compound	space group	theory	root-mean-square Fermi speed ⟨v_F²⟩^(1/2) [10⁵ m/s]	a-axis plasma energy ħω_p [eV]	ω_p (E ∥ b) [eV]	ω_p (E ∥ c) [eV]
hexagonal FeCoAs	P6̄2m	r2SCAN	1.54	1.19	1.19	0.89
YSiB	P-6m2	r2SCAN	7.08	3.70	3.70	3.59
orthorhombic YFe₂Al₁₀	Cmcm	r2SCAN	2.20	1.01	1.96	1.45
orthorhombic Ca₂Ni₂In	Cmmm	r2SCAN	5.06	4.37	4.52	4.49